Relaxed structures from a DFT study of the reaction SiH3N(CH3)2* → N(CH3)2* + SiH3* on Si-terminated TaSi2(10-12) precovered with 3.9 N(CH3)2 per nm²

They can include metastable forms and reference structures, such as a clean host or a free molecule. Learned potentials proposed many of the starting structures, and made any amorphous part.

A slab (C12H36N6Si60Ta27), relaxed in rev-vdW-DF2 with the first 45 atoms held:
141
Lattice="14.3049 0 0 -4.6427 10.6756 0 0 0 25" pbc="T T F"
Si 10.787 1.638 6
Si 6.519 2.264 6.038
Si -0.298 5.197 6
Si 9.74 5.822 6.038
Si 2.923 8.755 6
Si -1.344 9.381 6.038
Si 13.721 0.529 6.488
Si 2.636 4.087 6.488
Si 5.857 7.646 6.488
Ta 8.317 0.564 6.88
Si 4.068 1.101 6.86
Ta 11.538 4.123 6.88
Si 7.289 4.66 6.86
Ta 0.454 7.681 6.88
Si 10.509 8.218 6.86
Ta 0.257 3.004 7.31
Ta 3.478 6.563 7.31
Ta 6.698 10.121 7.31
Ta 1.67 0.107 7.74
Ta 4.891 3.665 7.74
Ta 8.112 7.224 7.74
Si 9.069 3.049 7.759
Si -2.015 6.607 7.759
Si 1.205 10.166 7.759
Si 12.182 1.921 8.132
Si 1.098 5.48 8.132
Si 4.319 9.038 8.132
Si 6.761 2.045 8.581
Si 2.493 2.671 8.62
Si 9.981 5.604 8.581
Si 5.714 6.229 8.62
Si -1.103 9.162 8.581
Si 8.935 9.788 8.62
Si 9.695 0.936 9.069
Si -1.389 4.494 9.069
Si 1.831 8.053 9.069
Si 0.042 1.508 9.442
Si 3.263 5.067 9.442
Si 6.483 8.625 9.442
Ta 4.291 0.971 9.461
Ta 7.512 4.53 9.461
Ta 10.733 8.088 9.461
Ta 10.536 3.411 9.891
Ta -0.548 6.97 9.891
Ta 2.672 10.528 9.891
Ta 11.953 0.526 10.3
Si 5.047 3.471 10.305
Ta 0.862 4.087 10.294
Si 8.268 7.002 10.312
Ta 4.084 7.636 10.298
Si -2.799 10.566 10.301
Si 8.177 2.336 10.693
Si 11.428 5.881 10.713
Si 0.329 9.393 10.711
Si 12.788 3.139 11.134
Si 1.679 6.653 11.214
Si 4.92 10.193 11.179
Si 2.699 2.498 11.263
Si 5.922 6.041 11.281
Si 9.131 9.594 11.305
Si 5.698 1.436 11.643
Si 8.888 4.911 11.703
Si -2.138 8.472 11.78
Ta 0.317 1.441 11.967
Ta 3.518 4.975 11.995
Ta 6.729 8.518 12.032
Si 10.394 1.925 12.204
Si 2.507 9.044 12.197
Ta 3.379 0.266 12.298
Si -0.729 5.532 12.277
Ta 9.8 7.328 12.348
Ta 6.544 3.811 12.374
Ta 7.955 0.919 12.806
Si 12.132 0.193 12.915
Si 1.08 3.921 12.882
Ta 11.132 4.453 12.861
Si 4.304 7.444 12.91
Ta 0.122 8.054 12.967
Si 4.199 2.649 13.22
Si 7.445 6.226 13.227
Si -3.636 9.891 13.265
Si 12.734 2.428 13.416
Si 8.825 3.316 13.595
Si 1.031 10.483 13.595
Si 1.857 6.116 13.849
Si 4.977 9.8 13.817
Si -2.276 6.848 13.877
N 12.16 3.314 14.868
N 0.579 9.38 14.993
N -3.944 10.087 14.984
H 1.807 1.206 15.124
H 10.629 1.853 15.122
H -0.557 4.705 15.153
H 9.053 8.444 15.166
H 2.596 8.851 15.314
H -1.455 9.951 15.254
H 1.625 3.655 15.379
N 2.465 5.592 15.442
H 6.474 7.825 15.397
H 9.779 6.034 15.456
N 5.247 9.537 15.536
N -2.544 6.749 15.622
H 3.74 7.261 15.629
C 1.059 0.63 15.69
C 11.273 2.501 15.73
C -1.161 3.992 15.728
C 9.296 9.391 15.669
H 8.374 10.012 15.674
H 0.169 1.275 15.842
C -0.505 9.999 15.795
C 1.679 9.008 15.893
H 4.373 0.381 16.024
H 8.711 0.537 16.036
H 3.31 3.716 15.959
C 2.335 4.248 15.972
H 4.478 5.706 16.068
C 3.54 6.298 16.111
H -0.495 3.254 16.207
C 10.524 6.281 16.227
H -0.609 7.345 16.153
C 6.057 8.504 16.155
H 10.634 3.159 16.339
H 11.881 1.864 16.401
H 1.435 8.082 16.441
H -1.696 4.528 16.519
C 4.703 10.456 16.523
C -1.568 7.104 16.63
H 1.863 9.817 16.622
H 1.47 0.389 16.689
H 6.892 8.946 16.729
H 9.568 9.186 16.722
H -0.614 9.463 16.746
H 10.7 5.374 16.838
H 10.1 7.044 16.905
H 5.46 7.908 16.87
H 1.973 4.269 17.019
H 10.154 0.297 17.076
H 3.304 6.486 17.178
H -1.914 7.966 17.231
H -1.401 6.273 17.343
H 4.092 9.914 17.27
